r2SCAN predicts that a (001)-oriented surface of tetragonal Ag$_{2}$HgSiSe$_{4}$ (space group I$\bar{4}$2m) has a surface energy γ of 0.22 J/m^2.
r2SCAN gives a (0001)-oriented surface of hexagonal HfMn$_{6}$Sn$_{6}$ (space group P6/mmm) a surface energy γ of 0.81 J/m^2.
r²SCAN+rVV10 gives a (11$\bar{4}$)-oriented surface of monoclinic HgGa$_{4}$Sb$_{4}$Te (space group Cm) a surface energy γ of 0.58 J/m^2.
r²SCAN+rVV10 predicts that a (210)-oriented surface of orthorhombic CdBeSe$_{2}$ (space group Pna2$_{1}$) has a surface energy γ of 0.52 J/m^2.
r2SCAN predicts that a (112)-oriented surface of tetragonal Ca$_{2}$YIr$_{4}$Ge$_{4}$ (space group I$\bar{4}$2m) has a surface energy γ of 1.43 J/m^2.
r2SCAN predicts that a (101)-oriented surface of triclinic Ca$_{5}$Ge$_{3}$O$_{11}$ (space group P$\bar{1}$) has a surface energy γ of 0.89 J/m^2.
PBEsol predicts that a (10$\bar{1}$0)-oriented surface of hexagonal V$_{4}$SiN$_{3}$ (space group P6$_{3}$/mmc) has a surface energy γ of 1.30 J/m^2.
r2SCAN predicts that a (100)-oriented surface of tetragonal LiCuIn$_{2}$Te$_{4}$ (space group I$\bar{4}$) has a surface energy γ of 0.59 J/m^2.
r2SCAN gives a (011)-oriented surface of orthorhombic Mn$_{6}$FeCo$_{5}$ (space group Immm) a surface energy γ of 2.46 J/m^2.
r2SCAN predicts that the (100) surface of SrLa2Se4 (space group I-42d) has a surface energy γ of 0.63 J/m^2.
r2SCAN predicts that a (10$\bar{1}$1)-oriented surface of trigonal Fe$_{2}$Zn (space group P$\bar{3}$m1) has a surface energy γ of 2.03 J/m^2.
r2SCAN predicts that a (001)-oriented surface of orthorhombic Tm$_{5}$Al$_{2}$O$_{2}$ (space group Imma) has a surface energy γ of 1.09 J/m^2.
r2SCAN predicts that a (110)-oriented surface of orthorhombic AgCrSnSe$_{2}$S$_{2}$ (space group Imm2) has a surface energy γ of 0.40 J/m^2.
r2SCAN gives a (103)-oriented surface of tetragonal Ba$_{10}$Bi$_{4}$O$_{3}$ (space group I4/mmm) a surface energy γ of 0.42 J/m^2.
r2SCAN gives the (102) surface of stannite Cu2ZnSiTe4 (space group I-42m) a surface energy γ of 0.40 J/m^2.
r2SCAN gives a (100)-oriented surface of orthorhombic CaMg$_{3}$O$_{4}$ (space group Imm2) a surface energy γ of 0.97 J/m^2.
r2SCAN predicts that a (210)-oriented surface of cubic CaTe (space group F$\bar{4}$3m) (remark: perhaps lowered by a distortion) has a surface energy γ of 0.48 J/m^2.
r²SCAN+rVV10 predicts that a (116) slab of Sn$_{2}$Cu$_{2}$Pr (space group I4/mmm) has a surface energy γ of 1.08 J/m^2.
r2SCAN predicts that a (211)-oriented surface of tetragonal VCr$_{8}$ (space group I4/mmm) has a surface energy γ of 2.91 J/m^2.
r2SCAN gives a (11$\bar{2}$0)-oriented surface of β-Si$_{3}$N$_{4}$ a surface energy γ of 2.16 J/m^2. Measurements on Si3N4 (phase not stated) find a mean surface energy of 1.8 J/m² (clean powder surface).
r²SCAN+rVV10 predicts that a (111)-oriented surface of tetragonal La$_{2}$CuSb$_{4}$ (space group P$\bar{4}$m2) has a surface energy γ of 1.00 J/m^2.
r²SCAN+rVV10 predicts that a (331)-oriented surface of cubic Li$_{2}$PdIn (space group F$\bar{4}$3m) has a surface energy γ of 1.02 J/m^2.
r2SCAN gives a (01$\bar{1}$2)-oriented surface of trigonal SrAlGeF (space group P3m1) a surface energy γ of 0.84 J/m^2.
r²SCAN+rVV10 predicts that a (001)-oriented surface of monoclinic SbAsTe$_{3}$ (space group P2$_{1}$/m) has a surface energy γ of 0.17 J/m^2.